DFT results

Compound & Symmetry & Method & Remark & SnSi2CGe2–PbSi2CGe2 mixing energy (Cm endmembers as reference) [meV per atom] \\
\hline
C2Ge4PbSi4Sn & Cm, no. 8 & PET-OMat-S (machine-learned potential) & doubtful: the cell and its end members may not have kept one structure & 18.36 \\